Computed values

| Compound | Space group | System | Theory | Result | experimental value |
|---|---|---|---|---|---|
| tetragonal ThIrAl2Si | #107 | - | r²SCAN | formation energy -0.9 eV per atom | - |
| tetragonal K2InGaTe4 | #82 | - | r²SCAN | net magnetic moment 0.0 μB per atom | - |
| orthorhombic Cs2Pd | #62 | no spin | r2SCAN+rVV10 | formation energy 0.0 eV per atom | - |
| Na2SiO3 | Cmc21 | - | r2SCAN0 | formation energy -2.6 eV per atom | formation enthalpy = -1554.9 kJ/mol (298 K) |
| triclinic CuPtF6 | #2 | - | GGA-PBE | density 5.86 g/cm³; energy above competing phases -56 meV/atom; cohesive energy 3.41 eV/atom; states at Fermi level 0.55 per eV per atom | - |
| tetragonal CuAuI4 | #84 | - | HSE | net magnetic moment 0.0 μB per atom | - |
| rhombohedral Lu3AlO6 | #146 | - | r²SCAN | net magnetic moment 0.0 μB per atom | - |
| Fe5O5F3 | P1 | - | r2SCAN+U | volume 12 Å³ per atom | - |
| monoclinic OsTcI4Cl2 | #12 | - | r2SCAN+rVV10 | volume 31 Å³ per atom | - |
| orthorhombic BaFeON | #63 | compare: mixture | BEEF-vdW against the same mixture | energy in BEEF-vdW above the mixture of its competing phases 100 meV per atom | - |
| cubic Rb2CaMgH6 | #225 | - | HSE | calculated least direct gap 4.49 eV | - |
| orthorhombic U2Pt | #62 | - | r²SCAN | density 17.52 g/cm³; energy above competing phases 110 meV/atom; cohesive energy 5.99 eV/atom; states at Fermi level 0.96 per eV per atom | - |
| TiTaMoO6 | P-31m | - | r2SCAN+U | largest atomic moment 1.60 μB; magnetisation 0.00 T | - |
| triclinic Ra2YGaTe5 | #2 | - | r²SCAN | volume 38 Å³ per atom | - |
| CuFe5S8 | C2 | - | r²SCAN | density 3.53 g/cm³; energy above competing phases 47 meV/atom; cohesive energy 4.12 eV/atom | - |
| orthorhombic LaIrSb | #62 | - | HSE | calculated band gap 0.0 eV | - |
| Tl2MnTe2 | Ibam | - | r2SCAN+rVV10 | net magnetic moment 0.0 μB per atom | - |
| trigonal Cs2Os2Mo6O27 | #147 | - | r2SCAN+U | density 3.50 g/cm³; energy above competing phases 31 meV/atom | - |
| orthorhombic HfV2 | #74 | - | GGA-PBE | formation energy 0.0 eV per atom | - |
| orthorhombic RbNiWCl6 | #51 | - | r2SCAN+U+rVV10 | volume 28 Å³ per atom | - |
| cubic LuCoTe | #216 | - | HSE | calculated band gap 1.2 eV | - |
| tetragonal potassium lanthanum tungstate | #126 | - | HSE | calculated band gap 5.9 eV | - |
| CsCeCdSe3 | Cmcm | - | r²SCAN | bulk modulus 22 GPa | - |
| orthorhombic TaI2Cl2 | #71 | gap: G0W0, wavelength: 450, thickness: 500 | r2SCAN+rVV10 with independent particles and G0W0's gap | spread of the onset of absorption between polarisations 0.68 eV; absorption coefficient at 450 nm 0.23 per μm; limiting solar efficiency of a film 500 nm thick 8.6 %; electronic permittivity by independent particles 5.50 | - |